A Mn–Be defect pair (Mn_Ga–Be_i) in alpha-GaN (charge +2, spin 2, about Cs symmetry, nucleus: N with 1 Mn at 1.93 Å and 3 Ga at 1.97 to 1.98 Å, 1.93 Å from the atom with the most spin) was studied in DD-PBE0 on HSE06 geometries, where its isotropic part of the nitrogen-14 hyperfine tensor equals -3.05 MHz, its dipolar hyperfine coupling T of ¹⁴N (A∥ = A_iso + 2T) equals -1.65 MHz, its ¹⁴N nuclear quadrupole coupling constant equals 1.07 MHz and its N↑ − N↓ in the atom's Voronoi cell equals -0.071 electrons.

Within PBEsol on HSE06 geometries, a Si–vacancy defect pair (SiAl–VAl) in w-AlN (charge +1, spin 3/2, about C1 symmetry, nucleus: N with 3 Al at 1.87 to 1.89 Å, with the most spin) (remark: the ground state is unsure) is found to have an isotropic part of the nitrogen-14 hyperfine tensor of 6.84 MHz, a dipolar hyperfine coupling T of ¹⁴N (A∥ = A_iso + 2T) of 10.7 MHz, a ¹⁴N nuclear quadrupole coupling constant of 4.76 MHz and a N↑ − N↓ in the atom's Voronoi cell of 0.730 electrons.